Calculated properties

Sc₂As(100) slab in P4/nmm, 11.8 Å film | r2SCAN meta-GGA | work function: 3.45 eV
CrB-type ScSi in Cmcm, Ta_Sc, 1 in 14 | MS-PBEl | density of states within about 0.4 eV of the Fermi level: 0.479 states/eV per atom
Sc₃PdGa₅ in P-62m | DFT (PBEsol) | density of states within about 0.4 eV of the Fermi level: 0.296 states/eV per atom | shear modulus (Hill average): 69.76 GPa | Young's modulus (Hill average): 171.9 GPa | elastic constant C11: 186.7 GPa | elastic constant C12: 59.78 GPa | elastic constant C13: 72.08 GPa
Ga8RhSe7 in C2/m, close pair | WC (remark: doubtful) | net spin moment of the cell: 0.015 μB | largest spin moment on one atom: 0.005 μB
Sc₃Ru₂Ni(110) slab in P4/mmm, 9.0 Å film | vdW-DF-cx | density of states within about 0.2 eV of the Fermi level: 0.792 states/eV per atom
WO₃ in Pbcn, Te_W, 1 in 8 | r2SCAN meta-GGA (remark: doubtful: two programs disagree under PBEsol) | substitution energy: 5.75 eV
Au₃AgSn₂(010) slab in Cmcm, 7.6 Å film | r2SCAN meta-GGA | mean distance to the nearest neighbour: 2.760 Å | distance between the film's outermost nuclei: 5.925 Å | shortest distance between two atoms: 2.739 Å
B19 WIr in Pmma, (110) surface, 10.5 Å film | DFT (PBEsol) | calculated band gap: 0.00 eV
TaS₂H in R3m, two-dimensional crystal, 4 layers | r²SCAN+D3(BJ) (remark: doubtful) | ionization potential: 6.46 eV
NaLuPd₆O₈ in Pm-3 | optB86b-vdW | calculated gap between filled and empty levels: 0.000 eV
Ti₃PtSi₄ in Pm, Mo_Ti (site 3 of 3), 1 in 12 | optB88-vdW | density of states within about 0.4 eV of the Fermi level: 0.604 states/eV per atom
Sb4SeS2Te3 in Cm | r²SCAN+D3(BJ) (remark: doubtful: it includes the strain energy of another functional's geometry) | energy of mixing from Sb4Se3Te3 and Sb4S3Te3 in the R3m structure: -1.896 meV/atom
TaNb₄Ge₃ in I4/mcm | r2SCAN meta-GGA | volume: 16.7 Å³/atom
Cd₂Hg₈S₅Se₅ in Cm, Sb_Se (site 2 of 5), 10% Sb | DFT (PBEsol) | calculated gap between filled and empty levels: 0.000 eV
Au4GeSb3 in Pm-3m, neutral Au vacancy (next to 6 Sb), 32-atom cell | v2-sregTM | density of states within about 0.4 eV of the Fermi level: 0.452 states/eV per atom
Heusler Rh2CuSn in Fm-3m, (110) surface, 4.3 Å film | r2SCAN meta-GGA | work function: 4.79 eV